First-principles data

Crystal; Symmetry; Functional; Remark; Formation energy [eV/atom]
Rb₂AsCl₅; I4mm, #107; PET-MAD-S 1.6 (machine-learned potential); -; -1.58
Fe3PbGe2; P-6m2; DFT-LDA; doubtful: it includes the strain energy of another functional's geometry; 0.18
Ru₃NbTaTi; P4mm, #99; OFR2; doubtful: it includes the strain energy of another functional's geometry; -0.44
Zn₂ZrSc; Amm2, #38; DFT (PBEsol); -; -0.27
Al₃CuLu₂; Cm, #8; rVV10; doubtful: it includes the strain energy of another functional's geometry; -0.42
PbCdSb₂; I4̄2d, #122; revTPSS; doubtful: it includes the strain energy of another functional's geometry; 0.17
ordered Ge₀.₁Si₀.₉; I4̄, #82; r2SCAN meta-GGA; doubtful: it includes the strain energy of another functional's geometry; 0.00
AsSCl; P3m1; HSE06+D3(BJ); -; -0.38
ordered Hf₀.₇₅Zr₀.₂₅C; Pmmm, #47; HSE06 hybrid DFT; doubtful: it includes the strain energy of another functional's geometry; -1.08
BiCr₂AgBr₈; I422, #97; HSE06 hybrid DFT; not the ground state; -0.86
Cu2ZnCl4; P-42m; HSE06 hybrid DFT; -; -0.91
BaHSCl; P6₃mc, #186; r2SCAN meta-GGA; -; -1.76
Al₉PtMoW; P312, #149; HSE06 hybrid DFT; doubtful: it includes the strain energy of another functional's geometry; -0.29
Cu₄PdY; R3m, #160; r2SCAN meta-GGA; -; -0.31
aluminium niobate; I4̄m2, #119; HSE06 hybrid DFT; -; -2.92
Cu₄Sb; I4/m, #87; MACE-MPA-0 (machine-learned potential); -; 0.06
Y₅C; R3̄m, #166; optPBE-vdW; -; -0.18
ordered SnSe₀.₅Te₀.₅; P4/nmm, #129; DFT-LDA; -; -0.37
NiRhCa; Imma, #74; r2SCAN meta-GGA; -; -0.33
Ba3SrCa2S6; Cm; optB86b-vdW; doubtful: it includes the strain energy of another functional's geometry; -2.30
In₂AgNiPd; P3m1, #156; MACE-MPA-0 (machine-learned potential); -; -0.22
Sc3C; R-3c; HSE06 hybrid DFT; doubtful: it includes the strain energy of another functional's geometry; -0.34
Ta10MoW; P-1; PET-OMat-S (machine-learned potential); -; -0.05
Mg₂LaBa; P4/mmm, #123; MS0; -; -0.03